Computed values

1. Y3C2 [R-3m], at 5 GPa: DFT-r2SCAN volume 19.9 Å³ per atom
2. KBaTeF [P4/nmm]: DFT-r2SCAN volume 31.0 Å³ per atom
3. Ge3SeTe2 [Pmmn], +2% biaxial strain in the (100) plane: DFT-HSE06 volume 26.7 Å³ per atom
4. W2CrMn [Fm-3m]: DFT-HSE06 volume 13.3 Å³ per atom